Computed values

Task: estimate the ωB97M-V/SMD//B3LYP-D4 result for the second transition state in the aqueous cleavage of the Si-H bond of Si(OSiH3)3-H (a cluster model of silicon's native oxide) by water (helped by ethylenediamine) (3 further explicit waters, etchant at 1 mol/L, associative path; at this point: Si-H breaks and 2 H transfers).
Answer: IAO-derived partial atomic charge on the H being displaced -0.33 e